binary-encounter-Bethe (BEB) theory on Hartree-Fock orbitals with an ωB97M-V threshold gives gaseous NbCl5(AsH3) (name: (arsine)pentachloroniobium) (remark: not checked against measurements; Hartree-Fock's electronic state may differ from DFT's) a 100 eV total electron ionisation (EI) cross-section of 22.3 Å², a 200 eV total electron ionisation (EI) cross-section of 17.3 Å², a 500 eV total electron ionisation (EI) cross-section of 9.97 Å² and a 1000 eV total electron ionisation (EI) cross-section of 5.99 Å².
binary-encounter-Bethe (BEB) theory on Hartree-Fock orbitals with an ωB97M-V threshold predicts that gaseous GeF4(thf) (name: tetrafluoro(tetrahydrofuran)germanium) (remark: not checked against measurements) has a 100 eV total electron ionisation (EI) cross-section of 16.0 Å², a 200 eV total electron ionisation (EI) cross-section of 14.0 Å², a 500 eV total electron ionisation (EI) cross-section of 8.89 Å² and a 1000 eV total electron ionisation (EI) cross-section of 5.57 Å².
binary-encounter-Bethe (BEB) theory on Hartree-Fock orbitals with an ωB97M-V threshold predicts that gaseous SnF4(C2H4) (name: (ethylene)tetrafluorotin) (remark: not checked against measurements) has a 100 eV total electron ionisation (EI) cross-section of 10.7 Å², a 200 eV total electron ionisation (EI) cross-section of 9.48 Å², a 500 eV total electron ionisation (EI) cross-section of 6.09 Å² and a 1000 eV total electron ionisation (EI) cross-section of 3.83 Å².
binary-encounter-Bethe (BEB) theory on Hartree-Fock orbitals with an ωB97M-V threshold predicts that gaseous SbFCl2 (name: dichlorofluoroantimony) (remark: not checked against measurements) has a 100 eV total electron ionisation (EI) cross-section of 10.1 Å², a 200 eV total electron ionisation (EI) cross-section of 8.01 Å², a 500 eV total electron ionisation (EI) cross-section of 4.71 Å² and a 1000 eV total electron ionisation (EI) cross-section of 2.85 Å².
binary-encounter-Bethe (BEB) theory on Hartree-Fock orbitals with an ωB97M-V threshold predicts that gaseous In(OAc)3 (name: tris(acetato)indium) (remark: not checked against measurements) has a 100 eV total electron ionisation (EI) cross-section of 23.2 Å², a 200 eV total electron ionisation (EI) cross-section of 20.0 Å², a 500 eV total electron ionisation (EI) cross-section of 12.6 Å² and a 1000 eV total electron ionisation (EI) cross-section of 7.85 Å².
binary-encounter-Bethe (BEB) theory on Hartree-Fock orbitals with an ωB97M-V threshold predicts that gaseous TeO2 (name: tellurium dioxide) (remark: not checked against measurements) has a 100 eV total electron ionisation (EI) cross-section of 6.77 Å², a 200 eV total electron ionisation (EI) cross-section of 5.59 Å², a 500 eV total electron ionisation (EI) cross-section of 3.38 Å² and a 1000 eV total electron ionisation (EI) cross-section of 2.07 Å².
binary-encounter-Bethe (BEB) theory on Hartree-Fock orbitals with an ωB97M-V threshold gives gaseous VF3 (name: vanadium trifluoride) (remark: not checked against measurements; Hartree-Fock's electronic state may differ from DFT's) a 100 eV total electron ionisation (EI) cross-section of 5.69 Å², a 200 eV total electron ionisation (EI) cross-section of 5.42 Å², a 500 eV total electron ionisation (EI) cross-section of 3.70 Å² and a 1000 eV total electron ionisation (EI) cross-section of 2.39 Å².
binary-encounter-Bethe (BEB) theory on Hartree-Fock orbitals with an ωB97M-V threshold predicts that gaseous TaO2H (name: hydridodioxotantalum) (remark: not checked against measurements; Hartree-Fock's electronic state may differ from DFT's) has a 100 eV total electron ionisation (EI) cross-section of 7.51 Å², a 200 eV total electron ionisation (EI) cross-section of 6.30 Å², a 500 eV total electron ionisation (EI) cross-section of 3.88 Å² and a 1000 eV total electron ionisation (EI) cross-section of 2.40 Å².
binary-encounter-Bethe (BEB) theory on Hartree-Fock orbitals with an ωB97M-V threshold gives gaseous AsOBr (name: bromooxoarsenic) (remark: not checked against measurements) a 100 eV total electron ionisation (EI) cross-section of 8.06 Å², a 200 eV total electron ionisation (EI) cross-section of 6.30 Å², a 500 eV total electron ionisation (EI) cross-section of 3.65 Å² and a 1000 eV total electron ionisation (EI) cross-section of 2.20 Å².
binary-encounter-Bethe (BEB) theory on Hartree-Fock orbitals with an ωB97M-V threshold predicts that gaseous (CF3)2C=CH2 (name: hexafluoroisobutene) (remark: not checked against measurements) has a 100 eV total electron ionisation (EI) cross-section of 11.5 Å², a 200 eV total electron ionisation (EI) cross-section of 10.6 Å², a 500 eV total electron ionisation (EI) cross-section of 7.08 Å² and a 1000 eV total electron ionisation (EI) cross-section of 4.52 Å².
binary-encounter-Bethe (BEB) theory on Hartree-Fock orbitals with an ωB97M-V threshold gives gaseous AcOEt (name: ethyl acetate) (remark: not checked against measurements) a 100 eV total electron ionisation (EI) cross-section of 12.0 Å², a 200 eV total electron ionisation (EI) cross-section of 9.99 Å², a 500 eV total electron ionisation (EI) cross-section of 6.07 Å² and a 1000 eV total electron ionisation (EI) cross-section of 3.73 Å².
binary-encounter-Bethe (BEB) theory on Hartree-Fock orbitals with an ωB97M-V threshold gives gaseous GaOF (name: fluorooxogallium) (remark: not checked against measurements) a 100 eV total electron ionisation (EI) cross-section of 5.48 Å², a 200 eV total electron ionisation (EI) cross-section of 4.89 Å², a 500 eV total electron ionisation (EI) cross-section of 3.27 Å² and a 1000 eV total electron ionisation (EI) cross-section of 2.12 Å².
binary-encounter-Bethe (BEB) theory on Hartree-Fock orbitals with an ωB97M-V threshold gives gaseous InCl2(OtBu) (name: (tert-butoxo)dichloroindium) (remark: not checked against measurements) a 100 eV total electron ionisation (EI) cross-section of 20.5 Å², a 200 eV total electron ionisation (EI) cross-section of 16.7 Å², a 500 eV total electron ionisation (EI) cross-section of 10.0 Å² and a 1000 eV total electron ionisation (EI) cross-section of 6.13 Å².
binary-encounter-Bethe (BEB) theory on Hartree-Fock orbitals with an ωB97M-V threshold gives gaseous BeMe2 (name: dimethylberyllium) (remark: not checked against measurements) a 100 eV total electron ionisation (EI) cross-section of 7.73 Å², a 200 eV total electron ionisation (EI) cross-section of 5.98 Å², a 500 eV total electron ionisation (EI) cross-section of 3.43 Å² and a 1000 eV total electron ionisation (EI) cross-section of 2.06 Å².
binary-encounter-Bethe (BEB) theory on Hartree-Fock orbitals with an ωB97M-V threshold predicts that gaseous GeCl3(OMe) (name: trichloro(methoxy)germane) (remark: not checked against measurements) has a 100 eV total electron ionisation (EI) cross-section of 15.0 Å², a 200 eV total electron ionisation (EI) cross-section of 11.9 Å², a 500 eV total electron ionisation (EI) cross-section of 6.95 Å² and a 1000 eV total electron ionisation (EI) cross-section of 4.20 Å².
binary-encounter-Bethe (BEB) theory on Hartree-Fock orbitals with an ωB97M-V threshold predicts that gaseous SF3Br (name: bromotrifluorosulfur) (remark: not checked against measurements) has a 100 eV total electron ionisation (EI) cross-section of 8.81 Å², a 200 eV total electron ionisation (EI) cross-section of 7.61 Å², a 500 eV total electron ionisation (EI) cross-section of 4.80 Å² and a 1000 eV total electron ionisation (EI) cross-section of 3.00 Å².